Crystal; Symmetry; Case; Functional; Remark; Result
VSe2; -; Nb substituting for V in a sheet, under +1.5% of biaxial strain in its plane, 8.33% Nb; PBEsol; "not the ground state; doubtful"; "total magnetization of the cell 5.848 μ_B; largest on-site spin moment 0.539 μ_B"
half-Heusler CoZrSb; -; neutral Sb_{Co}, 24 atoms per supercell; PBE; doubtful: the moment doesn't fit the electron count, so bands are partly filled on this k-mesh; "total magnetization of the cell 0.646 μ_B; largest on-site spin moment 0.092 μ_B"
trigonal AlGa₅PAs₅; P3m1; Te_{As} (site 4 of 5), Te doping level: 20%; r²SCAN; doubtful; "total magnetization of the cell 0.306 μ_B; largest on-site spin moment 0.051 μ_B"
silicon-I; -; neutral Cuᵢ, 32 atoms per supercell; PBEsol; doubtful; "total magnetization of the cell 0.173 μ_B; largest on-site spin moment 0.012 μ_B"
stishovite (silicon dioxide); P4₂/mnm; neutral Fᵢ, 24 atoms per supercell; PBEsol; -; "total magnetization of the cell 1 μ_B; largest on-site spin moment 0.485 μ_B"
trigonal MoWSeTe₃; P3m1; neutral W_{Te} (site 2 of 3), 24 atoms per supercell; rev-vdW-DF2; doubtful; total magnetization of the cell 0.006 μ_B
trigonal sodium palladium carbide (Na₂PdC₂); P-3m1; Ag_{Pd}, 1 of 6 replaced; rSCAN; doubtful; "total magnetization of the cell 0.000 μ_B; largest on-site spin moment 0.000 μ_B"
tetragonal SnHfSi₂O₈; I-4m2; Al_{Sn}, 1 of 4 replaced; PBE; doubtful: the moment doesn't fit the electron count, so bands are partly filled on this k-mesh; "total magnetization of the cell 0.852 μ_B; largest on-site spin moment 0.145 μ_B"
rhombohedral HgCdSSe; R3m; Au_{Cd}, 1 of 7 replaced; PBEsol; doubtful; "total magnetization of the cell 0.499 μ_B; largest on-site spin moment 0.100 μ_B"
tetragonal yttrium scandium indium nitride (YSc₂InN₄); I-4m2; Zn_{In}, -0.75% biaxial strain in the (001) plane, 1/5 doping; r²SCAN+D3(BJ); doubtful; "total magnetization of the cell 0.269 μ_B; largest on-site spin moment 0.030 μ_B"
tetragonal lutetium niobium vanadium oxide (Lu₂NbVO₈); I-4; neutral Liᵢ, 24 atoms per supercell; LAK; -; "total magnetization of the cell 1 μ_B; largest on-site spin moment 0.541 μ_B"
wurtzite AlN; P63mc; C substituting for N, under +2.4% of biaxial strain in the (0001) plane, 1 in 24; r²SCAN+D3(BJ)-ATM; -; "total magnetization of the cell 1 μ_B; largest on-site spin moment 0.377 μ_B"
trigonal ZrHfS₃Se; P3m1; P_{S} (site 1 of 3), 1 of 12 replaced; PBE; doubtful; "total magnetization of the cell 0.000 μ_B; largest on-site spin moment 0.000 μ_B"
W2SSe3; P3m1; Fe substituting for W (next to 6 Se), 25% Fe; rev-vdW-DF2; doubtful: the moment doesn't fit the electron count, so bands are partly filled on this k-mesh; "total magnetization of the cell 1.407 μ_B; largest on-site spin moment 1.445 μ_B"
wurtzite gallium(III) arsenide; -; Fe_{Ga}, 1 of 18 replaced; HSE06; -; "total magnetization of the cell 1 μ_B; largest on-site spin moment 2.157 μ_B"
rocksalt sodium hydride; -; Sn_{Na}, 1 of 16 replaced; PBE; -; "total magnetization of the cell 1 μ_B; largest on-site spin moment 0.294 μ_B"